Relaxed structures from a DFT study of interstitial H near the interface of Si3N4 on GaN(1-100)

They can include metastable forms and reference structures, such as a clean host or a free molecule. Learned potentials proposed many of the starting structures, and made any amorphous part.

A periodic cell (Ga80H19N150Si50, net moment 1 μB), relaxed in r2SCAN:
299
Lattice="12.7344 0 0 0 10.3688 0 -0.7444 -0.0573 24.4299" pbc="T T T"
H 7.731 9.921 0.002
Ga 4.716 2.439 0.479
Ga 10.964 2.462 0.54
Ga 7.805 2.6 0.458
N 4.567 4.473 0.56
Ga 1.49 2.531 0.685
N 1.322 4.524 0.656
N 10.839 4.473 0.742
N 7.693 4.616 0.698
N 1.456 9.693 0.675
N 10.865 9.693 0.698
Ga 1.371 7.73 0.825
Ga 4.568 7.739 0.905
Ga 10.874 7.723 0.918
N 4.765 9.689 0.855
Ga 7.737 7.721 0.965
N 7.794 9.659 0.986
N 9.361 1.958 1.543
Ga 12.563 10.355 1.539
N 3.131 1.941 1.617
N 12.554 1.936 1.565
N 6.283 1.992 1.595
Ga 2.947 5.138 1.578
Ga 9.379 0.019 1.742
Ga 6.112 5.135 1.698
Ga 9.291 5.147 1.739
Ga 12.491 5.157 1.658
Ga 3.067 10.357 1.663
Ga 6.243 0.054 1.804
N 2.946 7.085 1.775
N 6.121 7.071 1.83
N 12.5 7.129 1.785
N 9.313 7.085 1.873
Ga 9.358 2.565 3.447
Ga 12.54 2.561 3.436
N 2.982 4.521 3.449
N 12.545 9.729 3.43
Ga 3.045 2.572 3.456
Ga 6.202 2.579 3.466
N 6.144 4.517 3.52
N 9.32 4.505 3.547
N 12.511 4.515 3.493
N 3.003 9.706 3.491
Ga 2.961 7.741 3.573
Ga 6.144 7.758 3.616
Ga 9.335 7.762 3.643
Ga 12.519 7.77 3.581
N 6.188 9.719 3.597
N 9.376 9.724 3.558
N 1.416 1.943 4.371
N 4.614 1.939 4.421
N 7.783 1.94 4.418
N 10.956 1.939 4.393
Ga 1.387 5.153 4.403
Ga 4.548 5.164 4.435
Ga 10.932 5.155 4.448
Ga 1.397 10.357 4.384
Ga 10.984 10.357 4.427
Ga 7.783 -0.008 4.476
Ga 7.733 5.163 4.464
N 1.372 7.109 4.482
N 4.546 7.115 4.504
N 7.733 7.114 4.524
N 10.938 7.111 4.509
Ga 4.574 10.357 4.453
Ga 1.402 2.568 6.235
N 1.392 9.711 6.232
Ga 4.59 2.579 6.267
Ga 7.767 2.575 6.273
Ga 10.951 2.564 6.257
N 1.394 4.52 6.255
N 4.567 4.529 6.277
N 7.738 4.522 6.294
N 10.929 4.515 6.287
Ga 10.93 7.747 6.329
Ga 1.379 7.751 6.301
Ga 4.559 7.76 6.323
Ga 7.738 7.757 6.34
N 4.563 9.716 6.28
N 7.769 9.711 6.29
N 10.968 9.705 6.265
Ga 2.966 -0.014 7.18
Ga 6.166 -0.006 7.171
N -0.182 1.926 7.187
N 2.989 1.942 7.187
N 6.175 1.948 7.215
N 9.364 1.93 7.196
Ga -0.2 5.144 7.192
Ga 2.979 5.163 7.205
Ga 6.152 5.168 7.225
Ga 9.33 5.15 7.221
N -0.209 7.099 7.218
N 2.965 7.116 7.225
N 6.145 7.121 7.249
N 9.328 7.103 7.238
Ga -0.178 10.341 7.189
Ga 9.371 10.345 7.175
Ga -0.179 2.541 9.046
Ga 2.996 2.59 9.033
Ga 9.358 2.559 9.049
N -0.198 4.493 9.03
Ga -0.23 7.731 9.041
Ga 2.965 7.762 9.047
N -0.169 9.687 9.026
N 2.972 9.718 9.014
N 6.165 9.73 8.982
N 9.356 9.686 8.986
Ga 6.177 2.599 9.068
N 2.997 4.538 9.054
N 6.157 4.542 9.065
N 9.305 4.507 9.062
Ga 9.299 7.732 9.072
Ga 6.146 7.776 9.078
Ga 4.579 0.038 9.874
Ga 7.769 -0.013 9.877
Ga 10.922 5.1 9.945
N 1.363 7.098 9.947
N 10.902 7.052 9.938
Ga 10.947 10.294 9.909
N 1.431 1.914 9.989
N 10.961 1.88 9.967
N 4.568 1.997 10.01
N 7.775 1.951 10
Ga 1.39 5.139 9.96
Ga 4.588 5.182 10.018
Ga 7.721 5.161 10.044
N 4.546 7.133 9.987
N 7.708 7.112 10.04
Ga 1.409 10.328 9.993
N 7.765 9.689 11.645
N 4.624 9.783 11.647
N 10.955 9.589 11.69
Ga 1.469 2.53 11.83
Ga 10.984 2.462 11.821
N 10.908 4.405 11.75
N 1.416 4.475 11.784
Ga 10.837 7.647 11.76
Ga 1.305 7.739 11.751
Ga 4.496 7.826 11.789
Ga 7.808 2.602 11.86
Ga 4.578 2.679 11.87
N 4.617 4.626 11.889
N 7.666 4.555 11.908
Ga 7.658 7.765 11.899
N 1.441 9.696 11.856
Ga 6.232 0.053 12.55
N -0.297 6.967 12.633
Ga 9.368 10.15 12.622
N -0.087 1.852 12.743
N 6.184 1.975 12.652
Ga -0.227 4.967 12.701
N 2.861 7.11 12.715
Ga -0.221 10.248 12.748
Ga 3.146 -0.029 12.767
N 9.393 1.741 12.789
Ga 9.341 4.965 12.787
Ga 2.949 5.175 12.769
N 9.276 6.947 12.775
N 6.008 7.375 12.949
N 3.045 1.935 12.972
Ga 6.128 5.308 13.052
H 6.174 2.155 13.659
H 11.973 9.896 14.136
Si 2.674 7.995 14.24
N 3.845 9.18 14.154
N 8.974 9.21 14.214
N -0.305 4.041 14.338
Si -0.294 7.428 14.3
Si -0.097 2.38 14.449
N 9.302 3.892 14.373
N 3.165 4.356 14.424
Si 5.455 8.564 14.376
N 6.374 9.979 14.38
Si 9.589 2.201 14.507
Si 9.281 7.551 14.453
Si 2.923 2.665 14.639
N 1.058 8.459 14.622
N 6.017 5.011 15.008
N 10.886 7.517 14.97
N 11.175 1.784 15.125
Si 7.882 10.051 15.187
N 1.413 2.131 15.379
N 0.294 6.288 15.413
H 11.177 0.86 15.542
Si 4.474 4.43 15.535
N 8.422 6.333 15.515
N 8.587 1.241 15.625
N 2.88 7.164 15.706
N 4.285 2.653 15.795
Si -0.358 4.825 15.833
N 5.568 7.587 15.782
Si 9.181 4.691 15.858
H 10.946 7.296 15.957
Si 6.755 6.316 16.056
Si 1.274 7.444 16.099
H 7.323 3.536 16.483
N 10.784 4.853 16.511
N 7.695 9.052 16.547
Si 4.186 7.119 16.724
H 6.717 8.819 16.694
N 2.236 0.081 16.896
N 8.258 3.57 16.89
N 4.249 5.372 17.004
Si 1.628 1.727 17.113
H 1.603 4.846 17.076
N 0.659 4.491 17.2
Si 8.652 1.891 17.292
Si 4.439 2.232 17.456
N 0.798 8.006 17.582
H 9.914 9.768 17.575
N 6.582 6.262 17.941
Si 8.54 9.469 17.946
Si 1.045 9.706 17.86
N 12.047 9.935 17.939
N 4.794 0.594 18.029
N 2.855 2.493 18.113
Si 10.873 5.34 18.121
N 3.832 8.087 18.125
Si 3.437 9.835 18.117
N 0.239 1.982 18.239
N 5.63 3.294 18.22
N 7.75 0.673 18.3
N 10.106 2.112 18.275
Si 5.336 5.093 18.288
N 10.911 7.032 18.307
Si 12.086 8.206 18.481
Si 11.502 1.039 18.685
Si 0.379 3.681 18.673
H 2.279 6.22 18.895
Si 6.224 0.279 19.029
N 9.348 5.128 18.977
N 8.47 8.079 18.963
N 11.597 4.208 19.225
Si 6.869 7.52 19.285
N 2.088 9.853 19.25
Si 9.974 3.519 19.406
Si 9.541 6.837 19.391
N 6.052 9.014 19.403
Si 3.371 7.004 19.475
Si 2.779 2.846 19.829
N 4.678 5.811 19.763
Si 5.837 2.77 19.883
N 1.578 4.116 19.866
H 7.523 4.388 19.9
N -0.147 8.375 20.09
H 5.346 8.94 20.131
N 11.046 0.449 20.362
N 6.059 1.18 20.507
N 4.334 3.213 20.464
Si 1.485 8.943 20.541
N 6.991 3.829 20.569
H -0.574 3.213 20.807
N 9.484 2.843 20.944
N 2.769 7.817 20.883
N 2.179 1.781 21.01
N 9.975 6.89 21.007
N 6.868 7.228 21.004
Si 4.691 4.731 21.146
H 10.658 6.159 21.234
Si 11.871 9.49 21.189
H 6.849 6.264 21.298
H 2.878 1.168 21.415
Si 1.669 4.938 21.398
N -0.575 2.43 21.454
Si 10.608 1.688 21.56
N 0.682 9.783 21.845
Si 8.034 3.244 21.871
N 3.239 4.936 21.969
Si 0.99 2.228 22.128
N 1.084 6.306 22.245
Si 5.923 1.03 22.299
H 11.402 3.89 22.281
Si 9.765 7.821 22.387
Si 6.928 8.278 22.442
N 10.975 9.039 22.544
N 0.997 3.873 22.552
Si 2.412 7.529 22.626
N 8.511 9.038 22.641
N 5.531 4.87 22.683
N 5.764 9.616 22.672
N 8.403 4.62 22.846
N 11.328 4.773 22.758
N 7.157 2.112 22.906
N 2.741 9.309 23.062
N 10.172 1.317 23.198
N 4.483 1.304 23.32
Si 0.17 5.23 23.382
Si 9.843 10.016 23.398
Si 1.248 10.103 23.423
Si 4.011 5.278 23.451
Si 6.954 5.344 23.519
Si 4.221 9.973 23.535
N 1.06 1.411 23.581
Si 9.899 5.148 23.565
N 3.643 6.901 23.65
N 6.86 7.043 23.648
N 9.859 6.811 23.728
H 1.23 7.722 23.762
H -0.335 6.473 24.102

A periodic cell (Ga80H19N150Si50, charge +1), relaxed in r2SCAN:
299
Lattice="12.7344 0 0 0 10.3688 0 -0.7444 -0.0573 24.4299" pbc="T T T"
H 7.719 9.931 0.006
Ga 4.682 2.412 0.463
Ga 10.949 2.447 0.534
Ga 7.792 2.587 0.471
N 4.582 4.466 0.514
N 1.427 9.609 0.617
Ga 1.462 2.533 0.668
N 1.297 4.58 0.704
N 7.699 4.615 0.698
N 10.851 9.7 0.698
N 10.836 4.467 0.755
Ga 1.277 7.693 0.921
Ga 10.842 7.737 0.945
Ga 4.553 7.759 0.929
N 4.742 9.697 0.854
Ga 7.723 7.743 0.998
N 7.776 9.674 0.991
N 9.345 1.961 1.544
Ga 12.546 10.341 1.534
N 3.097 1.935 1.597
N 12.544 1.926 1.562
N 6.255 1.999 1.581
Ga 2.945 5.138 1.596
Ga 3.031 10.342 1.645
Ga 6.112 5.142 1.698
Ga 12.451 5.148 1.712
N 2.921 7.088 1.749
Ga 9.367 0.024 1.751
Ga 6.222 0.062 1.809
Ga 9.299 5.145 1.765
N 6.103 7.074 1.831
N 9.289 7.082 1.888
N 12.42 7.106 1.854
Ga 12.524 2.544 3.447
N 2.976 4.514 3.443
N 12.53 9.722 3.426
Ga 3.025 2.56 3.454
Ga 6.184 2.576 3.466
Ga 9.343 2.559 3.458
N 6.132 4.516 3.508
N 12.495 4.495 3.521
N 2.98 9.701 3.473
N 9.309 4.498 3.557
Ga 2.941 7.739 3.575
Ga 6.129 7.756 3.628
Ga 12.483 7.765 3.631
N 6.169 9.716 3.591
N 9.36 9.719 3.558
Ga 9.318 7.758 3.664
N 1.404 1.934 4.369
N 4.595 1.934 4.41
N 7.763 1.936 4.412
N 10.939 1.929 4.396
Ga 1.375 5.143 4.415
Ga 4.539 5.158 4.439
Ga 10.967 10.35 4.434
Ga 1.38 10.35 4.389
Ga 4.554 10.352 4.449
Ga 10.916 5.146 4.476
Ga 7.719 5.159 4.473
N 1.358 7.1 4.481
N 4.525 7.11 4.494
N 7.713 7.108 4.527
N 10.907 7.1 4.538
Ga 7.766 10.357 4.48
Ga 1.389 2.56 6.241
N 1.378 9.701 6.228
Ga 4.575 2.572 6.267
Ga 7.752 2.568 6.277
Ga 10.937 2.555 6.267
N 1.384 4.512 6.256
N 4.555 4.522 6.271
N 7.724 4.514 6.293
N 10.914 4.503 6.301
Ga 1.367 7.743 6.308
Ga 4.542 7.754 6.324
Ga 7.722 7.751 6.348
N 4.546 9.709 6.27
N 7.755 9.704 6.287
N 10.955 9.698 6.266
Ga 10.91 7.741 6.353
Ga 6.15 -0.013 7.169
N -0.194 1.917 7.186
N 2.977 1.933 7.183
N 6.159 1.94 7.209
N 9.347 1.922 7.194
Ga -0.211 5.135 7.201
Ga 9.314 5.142 7.231
Ga 2.968 5.155 7.209
Ga 6.139 5.161 7.227
N -0.221 7.09 7.219
N 2.953 7.107 7.221
N 6.127 7.114 7.244
N 9.308 7.094 7.245
Ga -0.191 10.332 7.193
Ga 2.952 10.348 7.181
Ga 9.356 10.338 7.178
Ga 2.984 2.582 9.034
N -0.208 4.484 9.032
Ga -0.241 7.723 9.045
Ga 2.953 7.755 9.047
N -0.18 9.679 9.024
N 2.961 9.71 9.01
N 6.152 9.723 8.976
N 9.345 9.678 8.984
Ga -0.19 2.533 9.05
Ga 6.164 2.591 9.069
Ga 9.346 2.55 9.052
N 2.986 4.53 9.051
N 6.146 4.534 9.06
N 9.293 4.498 9.064
Ga 9.285 7.725 9.08
Ga 6.133 7.769 9.077
Ga 4.567 0.031 9.871
Ga 7.756 -0.019 9.874
Ga 10.912 5.092 9.948
N 10.892 7.044 9.935
N 1.353 7.089 9.942
Ga 10.936 10.287 9.909
N 1.42 1.906 9.988
N 7.762 1.943 9.997
N 10.949 1.872 9.966
N 4.556 1.99 10.007
Ga 1.379 5.13 9.961
Ga 4.577 5.174 10.014
Ga 7.71 5.154 10.043
N 4.534 7.125 9.979
N 7.694 7.104 10.037
Ga 1.398 10.321 9.993
N 7.757 9.682 11.64
N 4.615 9.777 11.642
Ga 1.295 7.733 11.745
N 10.947 9.582 11.688
Ga 1.458 2.522 11.831
Ga 10.974 2.455 11.822
N 10.9 4.397 11.75
N 1.406 4.466 11.782
Ga 10.831 7.641 11.758
Ga 4.488 7.82 11.778
Ga 7.799 2.595 11.859
Ga 4.566 2.671 11.869
N 7.659 4.547 11.904
N 4.609 4.618 11.881
Ga 7.65 7.76 11.894
N 1.431 9.69 11.853
Ga 6.225 0.05 12.544
N 6.173 1.97 12.649
N -0.303 6.959 12.628
Ga 9.36 10.144 12.618
N -0.097 1.847 12.746
Ga -0.236 4.96 12.703
N 2.854 7.102 12.7
Ga -0.23 10.243 12.749
N 9.382 1.734 12.788
Ga 9.333 4.959 12.784
Ga 2.942 5.168 12.758
N 9.269 6.941 12.767
Ga 3.137 10.333 12.762
N 6 7.369 12.936
N 3.033 1.926 12.973
Ga 6.123 5.299 13.036
H 6.164 2.148 13.656
N 3.841 9.171 14.147
H 11.963 9.891 14.137
Si 2.668 7.986 14.222
N 8.967 9.205 14.21
N -0.316 4.04 14.344
Si -0.299 7.42 14.293
N 9.296 3.883 14.37
N 3.164 4.346 14.41
Si 9.28 7.547 14.441
Si 5.453 8.558 14.355
N 6.369 9.974 14.374
Si 9.58 2.193 14.505
Si -0.11 2.38 14.451
Si 2.91 2.659 14.636
N 1.055 8.453 14.61
N 6.022 4.997 14.99
N 10.882 7.514 14.963
N 11.165 1.778 15.127
Si 7.875 10.044 15.184
N 1.399 2.144 15.387
N 0.287 6.285 15.413
H 11.168 0.851 15.538
Si 4.476 4.419 15.511
N 8.426 6.327 15.499
N 8.577 1.234 15.627
N 2.874 7.146 15.682
N 4.273 2.646 15.796
Si -0.361 4.823 15.84
N 5.576 7.577 15.757
Si 9.179 4.686 15.851
H 10.94 7.285 15.948
Si 6.764 6.309 16.027
Si 1.272 7.442 16.084
H 7.327 3.521 16.446
N 10.777 4.853 16.512
N 7.692 9.044 16.548
Si 4.191 7.113 16.679
H 6.716 8.797 16.686
N 2.23 0.106 16.884
N 8.247 3.567 16.885
N 4.259 5.368 16.974
Si 1.613 1.754 17.121
H 1.588 4.867 17.102
N 0.646 4.508 17.227
Si 8.645 1.888 17.289
Si 4.424 2.23 17.456
N 0.792 8.02 17.562
H 9.911 9.76 17.585
Si 1.037 9.721 17.835
N 6.602 6.26 17.916
Si 8.534 9.466 17.946
N 12.043 9.952 17.934
N 4.786 0.592 18.032
N 2.847 2.507 18.13
Si 10.863 5.348 18.117
N 3.837 8.092 18.073
Si 3.428 9.839 18.089
N 5.625 3.285 18.221
Si 5.365 5.085 18.231
N 7.74 0.663 18.309
N 0.234 2.005 18.262
N 10.096 2.12 18.273
N 10.901 7.044 18.3
Si 12.08 8.219 18.458
Si 11.498 1.054 18.695
Si 0.367 3.706 18.712
H 2.275 6.215 18.847
Si 6.213 0.257 19.026
N 9.331 5.142 18.977
N 8.455 8.083 18.979
N 11.575 4.227 19.239
N 2.086 9.847 19.228
Si 6.859 7.509 19.281
Si 9.957 3.525 19.397
Si 9.543 6.848 19.382
Si 3.381 6.999 19.388
N 6.023 8.99 19.422
N 4.698 5.818 19.687
Si 2.74 2.848 19.846
Si 5.821 2.748 19.875
N 1.575 4.16 19.91
H 7.473 4.391 19.9
N -0.155 8.365 20.073
H 5.281 8.921 20.114
N 11.04 0.458 20.358
N 6.052 1.166 20.509
N 4.319 3.189 20.483
Si 1.474 8.929 20.502
N 6.936 3.853 20.587
N 2.817 7.826 20.81
N 9.437 2.836 20.922
H 12.056 3.355 20.935
N 2.085 1.807 21.008
Si 4.711 4.734 21.025
N 9.95 6.888 21.017
N 6.871 7.206 21.033
H 10.642 6.161 21.227
Si 11.872 9.512 21.161
H 7.433 6.392 21.277
H 2.718 1.104 21.365
Si 10.605 1.712 21.548
N 12.076 2.545 21.546
Si 1.73 4.964 21.46
N 0.697 9.776 21.803
Si 8.025 3.251 21.866
N 3.345 5.084 21.902
Si 0.929 2.325 22.154
Si 5.882 1.029 22.29
H 5.664 6.121 22.285
N 1.179 6.39 22.356
Si 9.803 7.84 22.395
H 11.563 3.917 22.46
Si 2.583 7.51 22.506
Si 6.963 8.311 22.453
N 10.997 9.067 22.543
N 5.604 5.127 22.608
N 8.533 9.053 22.642
N 1.184 3.921 22.666
N 5.747 9.601 22.672
N 8.467 4.626 22.845
N 7.078 2.168 22.906
N 11.455 4.864 22.852
N 2.685 9.212 23.105
N 10.126 1.335 23.192
N 4.427 1.27 23.298
Si 0.326 5.209 23.437
Si 3.991 5.303 23.447
Si 9.85 10.034 23.396
Si 1.197 10.09 23.385
Si 4.186 9.941 23.537
N 0.989 1.393 23.564
Si 9.975 5.17 23.591
Si 7.091 5.377 23.582
N 9.893 6.832 23.743
N 3.714 6.938 23.659
N 6.93 7.068 23.672
H 0.019 6.802 24.096

A periodic cell (Ga80H19N150Si50, net moment 1 μB), relaxed in r2SCAN:
299
Lattice="12.7344 0 0 0 10.3688 0 -0.7444 -0.0573 24.4299" pbc="T T T"
H 7.646 9.935 -0.002
Ga 4.677 2.415 0.457
Ga 7.779 2.577 0.456
N 4.543 4.46 0.523
Ga 10.949 2.459 0.566
N 1.412 9.596 0.606
Ga 1.462 2.521 0.67
N 1.278 4.567 0.7
N 7.677 4.599 0.701
N 10.86 9.679 0.685
N 10.818 4.46 0.769
N 4.733 9.679 0.847
Ga 1.27 7.679 0.923
Ga 4.53 7.739 0.935
Ga 7.66 7.688 0.995
Ga 10.848 7.703 0.978
N 7.761 9.637 0.967
N 9.336 1.942 1.535
N 3.091 1.92 1.597
N 12.543 1.914 1.567
N 6.249 1.977 1.573
Ga 2.939 5.12 1.59
Ga 3.025 10.332 1.648
Ga 12.559 10.333 1.559
Ga 9.347 0.012 1.741
Ga 6.08 5.104 1.698
Ga 12.444 5.131 1.722
Ga 6.208 0.044 1.811
Ga 9.26 5.126 1.759
N 6.073 7.044 1.847
N 2.901 7.074 1.753
N 9.261 7.074 1.869
N 12.418 7.09 1.87
N 2.961 4.5 3.445
N 12.522 9.705 3.433
Ga 3.015 2.547 3.454
Ga 9.332 2.545 3.459
Ga 12.52 2.531 3.459
Ga 6.173 2.556 3.464
N 6.118 4.494 3.515
N 12.484 4.48 3.528
N 2.971 9.684 3.473
N 9.351 9.703 3.543
N 9.295 4.485 3.555
Ga 2.928 7.723 3.579
Ga 6.112 7.737 3.637
Ga 12.475 7.75 3.647
N 6.159 9.697 3.59
Ga 9.299 7.742 3.657
N 1.397 1.919 4.376
N 4.585 1.917 4.412
N 7.754 1.919 4.413
N 10.928 1.915 4.397
Ga 1.366 5.127 4.421
Ga 4.524 5.139 4.441
Ga 1.375 10.337 4.396
Ga 10.954 10.338 4.433
Ga 7.704 5.14 4.474
Ga 10.9 5.13 4.475
N 1.348 7.084 4.49
N 4.511 7.092 4.5
N 7.701 7.091 4.528
N 10.889 7.086 4.534
Ga 4.543 10.338 4.451
Ga 7.756 10.342 4.477
Ga 1.382 2.547 6.247
N 1.37 9.688 6.235
Ga 10.928 2.542 6.269
Ga 4.566 2.558 6.268
Ga 7.742 2.554 6.277
N 1.374 4.498 6.265
N 4.544 4.508 6.277
N 7.714 4.501 6.298
N 10.903 4.491 6.304
Ga 1.357 7.73 6.314
Ga 4.531 7.741 6.327
Ga 7.712 7.737 6.348
N 4.538 9.695 6.274
N 7.747 9.69 6.286
N 10.943 9.685 6.266
Ga 10.897 7.728 6.351
N -0.204 1.905 7.192
N 2.969 1.921 7.191
N 6.15 1.928 7.213
N 9.338 1.91 7.199
Ga 2.958 5.142 7.212
Ga 6.128 5.148 7.228
Ga 9.303 5.13 7.232
Ga 12.512 5.123 7.202
N 2.943 7.095 7.228
N 6.118 7.101 7.247
N 9.297 7.082 7.249
N 12.501 7.078 7.221
Ga -0.201 10.321 7.192
Ga 2.944 10.337 7.184
Ga 6.142 10.344 7.169
Ga 9.346 10.327 7.178
Ga 2.976 2.573 9.037
N -0.218 4.475 9.038
Ga -0.251 7.715 9.044
Ga 2.945 7.746 9.049
N -0.189 9.669 9.029
N 2.953 9.7 9.016
N 6.145 9.713 8.979
N 9.337 9.669 8.988
Ga -0.198 2.524 9.051
Ga 9.338 2.542 9.053
Ga 6.156 2.582 9.069
N 2.978 4.521 9.059
N 6.137 4.524 9.066
N 9.285 4.489 9.07
Ga 9.277 7.716 9.079
Ga 6.125 7.759 9.075
Ga 4.56 0.025 9.87
Ga 10.903 5.085 9.948
N 10.882 7.037 9.939
N 1.344 7.081 9.946
Ga 7.749 10.343 9.873
Ga 10.929 10.28 9.909
N 1.412 1.899 9.995
N 7.754 1.935 10.002
N 10.941 1.865 9.972
N 4.548 1.982 10.013
Ga 1.37 5.123 9.961
Ga 7.701 5.146 10.042
Ga 4.569 5.167 10.015
N 4.527 7.117 9.984
N 7.685 7.096 10.041
Ga 1.389 10.315 9.993
N 7.751 9.678 11.643
N 4.609 9.773 11.645
Ga 1.288 7.73 11.744
N 10.941 9.579 11.692
Ga 1.453 2.518 11.832
Ga 10.968 2.45 11.822
N 10.893 4.393 11.755
N 1.399 4.463 11.788
Ga 10.824 7.638 11.756
Ga 4.482 7.816 11.777
Ga 7.792 2.592 11.858
Ga 4.559 2.668 11.869
N 7.651 4.544 11.909
N 4.602 4.615 11.887
Ga 7.642 7.755 11.891
N 1.425 9.686 11.858
Ga 6.219 0.048 12.542
N -0.31 6.957 12.63
Ga 9.353 10.142 12.617
N 6.167 1.968 12.653
Ga -0.243 4.957 12.702
N 2.848 7.1 12.703
Ga -0.236 10.24 12.749
N 9.376 1.729 12.793
N -0.102 1.845 12.753
Ga 9.326 4.957 12.782
Ga 2.935 5.166 12.759
N 9.262 6.94 12.769
Ga 3.13 10.332 12.763
N 5.992 7.369 12.941
N 3.028 1.924 12.982
Ga 6.115 5.296 13.034
H 6.158 2.146 13.66
H 11.96 9.89 14.14
Si 2.664 7.986 14.221
N 3.835 9.172 14.151
N 8.964 9.206 14.215
N -0.321 4.038 14.347
Si -0.305 7.421 14.292
N 9.292 3.883 14.371
N 3.155 4.349 14.417
Si 9.275 7.547 14.439
Si 5.447 8.557 14.352
N 6.363 9.974 14.374
Si 9.575 2.192 14.505
Si -0.114 2.378 14.454
Si 2.905 2.66 14.64
N 1.05 8.451 14.611
N 6.015 4.995 14.992
N 10.877 7.514 14.964
N 11.159 1.778 15.133
Si 7.868 10.045 15.182
N 1.394 2.149 15.394
N 0.282 6.285 15.413
H 11.163 0.847 15.534
Si 4.468 4.422 15.517
N 8.42 6.328 15.497
N 8.57 1.236 15.629
N 2.87 7.146 15.683
N 4.268 2.651 15.801
Si 9.173 4.689 15.849
Si -0.364 4.823 15.839
N 5.571 7.577 15.756
H 10.934 7.282 15.948
Si 6.755 6.306 16.018
Si 1.268 7.441 16.08
H 7.318 3.527 16.441
N 10.773 4.857 16.509
N 7.682 9.052 16.55
Si 4.186 7.116 16.682
H 6.707 8.797 16.681
N 2.226 0.112 16.884
N 8.238 3.573 16.883
N 4.254 5.372 16.981
Si 1.615 1.761 17.127
H 1.584 4.872 17.101
N 0.641 4.514 17.229
Si 8.637 1.896 17.286
Si 4.418 2.238 17.461
N 0.787 8.022 17.556
H 9.902 9.767 17.586
Si 1.034 9.723 17.832
N 6.604 6.254 17.896
Si 8.524 9.475 17.945
N 12.039 9.958 17.917
N 4.779 0.594 18.018
N 2.844 2.517 18.139
Si 10.861 5.351 18.112
N 3.836 8.098 18.075
Si 3.421 9.843 18.087
N 5.615 3.288 18.232
Si 5.357 5.087 18.243
N 7.737 0.673 18.312
N 0.231 2.011 18.258
N 10.093 2.129 18.262
N 10.891 7.048 18.298
Si 12.073 8.222 18.442
Si 11.497 1.065 18.672
Si 0.369 3.712 18.716
H 2.296 6.207 18.843
Si 6.202 0.274 19.016
N 9.327 5.14 18.964
N 8.448 8.089 18.977
N 11.573 4.235 19.234
Si 6.841 7.502 19.236
N 2.078 9.849 19.226
Si 9.96 3.528 19.394
Si 9.524 6.842 19.372
Si 3.394 6.994 19.397
N 6.037 9.002 19.406
N 4.728 5.841 19.695
Si 5.794 2.774 19.898
Si 2.756 2.884 19.858
N 1.565 4.17 19.913
H 7.516 4.338 19.87
H 5.25 8.916 20.043
N -0.156 8.369 20.054
N 11.039 0.469 20.329
N 6.006 1.172 20.497
N 4.312 3.263 20.504
Si 1.479 8.93 20.508
N 6.968 3.835 20.572
N 2.811 7.83 20.806
N 9.457 2.843 20.924
H 12.089 3.381 20.943
N 2.121 1.813 21.011
N 9.926 6.854 21.011
N 6.843 7.18 20.968
Si 4.754 4.801 21.107
Si 11.875 9.526 21.114
H 10.585 6.094 21.218
H 7.122 6.247 21.245
H 2.799 1.175 21.406
Si 10.637 1.728 21.524
N -0.62 2.541 21.508
Si 1.729 4.982 21.464
N 0.675 9.776 21.8
Si 8.024 3.231 21.867
N 3.33 5.212 21.879
Si 0.956 2.325 22.151
Si 5.87 1.013 22.277
N 1.138 6.395 22.354
Si 9.831 7.772 22.401
Si 6.765 8.182 22.384
N 10.923 9.073 22.446
H 11.548 3.897 22.465
Si 2.605 7.445 22.499
N 5.7 9.56 22.631
N 1.197 3.923 22.665
N 5.563 4.839 22.678
N 8.475 8.953 22.82
N 7.119 2.088 22.887
N 8.436 4.605 22.857
N 11.431 4.838 22.856
N 2.667 9.178 23.097
N 10.184 1.344 23.175
N 4.426 1.243 23.291
Si 0.312 5.198 23.438
Si 4.055 5.284 23.433
Si 1.197 10.077 23.38
Si 9.952 10.073 23.422
Si 6.97 5.306 23.528
Si 4.156 9.916 23.529
N 0.999 1.385 23.557
Si 9.943 5.135 23.6
N 6.865 7.018 23.643
N 3.743 6.926 23.67
N 9.914 6.81 23.757
H 8.276 8.6 23.757
H -0.01 6.786 24.105
